{"formula": "the reaction AlH3(N(CH3)3)* → AlH3* + N(CH3)3* on Al-terminated γ-TiAl(110) precovered with 7.3 Br per nm²", "case": "1.37 nm² cell", "xc": "harmonic transition-state theory on RPBE//rev-vdW-DF2", "remark": "the layer has a lower arrangement that the search missed; the barrier may be too high, as the path starts above the reactants' lowest state; the saddle has no imaginary mode on a rigid slab; the surface itself rearranges; counts from the reactant's rearranged layer; the top may be too high, as its layer is in a higher form than the reactant's; may include a further rebuilding of the surface; any barrier to entering the layer is left out; may be too fast, as any rise to the separated fragments isn't counted", "log10 of the probability of reaction per impinging gas molecule at 300 °C, provided the layer does not block it": -7.9}
{"formula": "reaction RhCp(CO)2* → Rh(cyclo[CCHCHCHCH])(CO)2* + H* on Rh(100)", "xc": "harmonic transition-state theory on optB88-vdW//rev-vdW-DF2", "remark": "the same calculation in rev-vdW-DF2 missed its lab check on barriers", "log10 of the reactive sticking coefficient at 300 °C": 0.0}
{"formula": "elementary step *SiH3N(CH3)2 → *SiH2N(CH3)2 + *H on Si-terminated C54-TiSi2(111) in the presence of 1.7 preadsorbed C6H6 per nm²", "case": "periodic surface cell of 1.82 square nanometres", "xc": "harmonic transition-state theory on optB88-vdW//rev-vdW-DF2", "remark": "the same calculation in rev-vdW-DF2 missed its lab check on clean surfaces' barriers; any barrier to entering the layer is left out; may be too fast, as any rise to the separated fragments isn't counted", "log10 of the probability of reaction per impinging gas molecule at 300 °C, provided the layer does not block it": 0.0}
{"formula": "reaction Ir(EtCp)(chd)* → Ir(cyclo[C(CHCH3)CHCHCHCH])(chd)* + H* on Ir(111) precovered with 5.6 CO per nm²", "case": "1.61 nm² cell, chd: 1,3-cyclohexadiene", "xc": "harmonic transition-state theory on RPBE//rev-vdW-DF2", "remark": "any barrier to entering the layer is left out; may be too fast, as any rise to the separated fragments isn't counted", "log10 of the probability of reaction per impinging gas molecule at 300 °C, provided the layer does not block it": -22.3}
{"formula": "reaction Al(CH3)3* → Al(CH3)2* + CH3* on the Al/Ir termination of IrAl(110) precovered by CH3 at 7.8 per nm²", "case": "periodic surface cell of 1.02 square nanometres", "xc": "harmonic transition-state theory on optB88-vdW//rev-vdW-DF2", "remark": "the same calculation in rev-vdW-DF2 missed its lab check on clean surfaces' barriers; the surface itself rearranges; the layer rearranges into a higher form than its reference, and a lower one may exist; getting through the layer probably has a higher barrier; no saddle was found on the path", "log10 of the probability of reaction per impinging gas molecule at 300 °C, provided the layer does not block it": -18.7}
{"formula": "reaction Cu(hfac)(cod)* → Cu(cyclo[CH2CH2CHCHCH2CHCHCH])(hfac)* + H* on Al-terminated θ-CuAl2(001) precovered with 15.9 Al per nm²", "case": "1.83 nm² cell, cod: 1,5-cyclooctadiene, hfac: hexafluoroacetylacetonate", "xc": "harmonic transition-state theory on RPBE//rev-vdW-DF2", "remark": "may be too fast, as any rise to the separated fragments isn't counted", "log10 of the reactive sticking coefficient at 300 °C": -12.8}
{"formula": "SiH3Cl* → SiH3* + Cl* on TaSi2(10-12), Si-terminated, 7.9 CH3O nm⁻² precoverage", "case": "periodic surface cell of 1.53 square nanometres", "xc": "harmonic transition-state theory on r²SCAN+rVV10//rev-vdW-DF2", "remark": "the same calculation in rev-vdW-DF2 missed its lab check on clean surfaces' barriers; the layer has a lower arrangement that the search missed; the surface itself rearranges; the search may have missed a lower arrangement of the layer; may include a further rebuilding of the surface; any barrier to entering the layer is left out; no saddle, and the path may rise further", "log10 of the probability of reaction per impinging gas molecule at 300 °C, provided the layer does not block it": -2.3}
{"formula": "the reaction Al(CH3)2Cl* → Al(CH3)2* + Cl* on Al-terminated Al3Ta(110) precovered with 8.6 CH3O per nm²", "case": "1.4 nm² cell", "xc": "harmonic transition-state theory on rev-vdW-DF2", "remark": "this method missed its lab check on clean surfaces' barriers; the layer has a lower arrangement that the search missed; the saddle has no imaginary mode on a rigid slab; the surface itself rearranges; the layer rearranges into a higher form than its reference, and a lower one may exist; may be too fast, as any rise to the separated fragments isn't counted", "log10 of the probability of reaction per impinging gas molecule at 300 °C, provided the layer does not block it": -22.2}
{"formula": "N(CH3)2 dissociation step Al(N(CH3)2)3* → Al(N(CH3)2)2* + N(CH3)2* on Al-terminated RuAl(100), F precoverage 11.2 nm⁻²", "case": "periodic surface cell of 1.61 square nanometres", "xc": "harmonic transition-state theory on RPBE//rev-vdW-DF2", "remark": "the barrier may be too high, as the path starts above the reactants' lowest state; the layer rearranges into a higher form than its reference, and a lower one may exist; the search may have missed a lower arrangement of the layer; any barrier to entering the layer is left out; may be too fast, as any rise to the separated fragments isn't counted", "log10 of the probability of reaction per impinging gas molecule at 300 °C, provided the layer does not block it": -5.2}
{"formula": "reaction Ru(C2H5)Cp(CO)2* → RuCp(CO)2* + C2H5* on Ru(10-15) precovered with 8.9 CO per nm²", "case": "periodic surface cell of 1.69 square nanometres", "xc": "harmonic transition-state theory on RPBE//rev-vdW-DF2", "remark": "the barrier may be far too high, as the path may not begin at the reactant's lowest pose; any barrier to entering the layer is left out; may be too fast, as any rise to the separated fragments isn't counted", "log10 of the probability of reaction per impinging gas molecule at 300 °C, provided the layer does not block it": -31.3}
{"formula": "Si2Cl6* ⟶ SiCl2SiCl3* + Cl* on a 3.4 nm⁻² Cp-precovered, Si-terminated CoSi2(111) surface", "case": "periodic surface cell of 1.49 square nanometres", "xc": "harmonic transition-state theory on RPBE//rev-vdW-DF2", "remark": "the surface itself rearranges; the search may have missed a lower arrangement of the layer; the barrier may be too low, as DFT didn't follow the whole path; may be too fast, as any rise to the separated fragments isn't counted", "log10 of the probability of reaction per impinging gas molecule at 300 °C, provided the layer does not block it": -23.1}
{"formula": "the reaction AlH(CH3)2* → Al(CH3)2* + H* on Al-terminated Al3Ti(110) precovered with 3.6 N(CH3)2 per nm²", "case": "1.4 nm² cell", "xc": "harmonic transition-state theory on rev-vdW-DF2", "remark": "this method missed its lab check on clean surfaces' barriers; the layer rearranges into a higher form than its reference, and a lower one may exist; any barrier to entering the layer is left out; only an estimate, as no saddle converged", "log10 of the probability of reaction per impinging gas molecule at 300 °C, provided the layer does not block it": 0.0}